Simulation summary

Compound	Symmetry	System	Functional	Result
Lu5Ni2In4	Pbam	crystal structure from r2SCAN, cell edges c, a, b in order of increasing length	hybrid DFT (HSE06)	average Fermi velocity 5.43 ×10⁵ m/s
aqueous [Pd(OH)2(H2O)2]	-	square planar, singlet	ωB97M-V/SMD//B3LYP-D4 with 12 explicit outer waters	mean net charge of the outer water shell from IAO population analysis 0.00 e